Simulation summary

formula & space group & method & result \\
\hline
Mg₁₁Pd₄In₉ & No. 65 & r²SCAN & 4d-projected local density of states at the Fermi level per eV per palladium atom 0.11; 5s-projected local density of states at the Fermi level per eV per indium atom 0.098; 5p-projected local density of states at the Fermi level per eV per indium atom 0.43 \\
CaZr(BO3)2 & R-3 & r²SCAN & C15 -8.8 GPa \\
Sc₆MgRu₅ & No. 71 & r²SCAN & occupation n_3d per Sc atom 1.8; scandium 3d band centre (filled states only, Fermi level at zero) -1.81 eV; occupation n_4d per Ru atom 7.6; ruthenium 4d band centre (filled states only, Fermi level at zero) -1.76 eV \\
Li₅InCl₈ & No. 216 & r²SCAN & atomic volume 20.9 Å3/atom \\